Computed values

compound	space group	functional	mean plasma frequency [eV]
Ag₃Sc₂	I4/mmm	r2SCAN, from the Fermi surface	4.23
TiAg3	P4/nmm	r2SCAN, from the Fermi surface	5.25
Mo₃Nb	Immm	r2SCAN, from the Fermi surface	7.47
Sc3Pt2	P-3m1	r2SCAN+rVV10, from the Fermi surface	3.94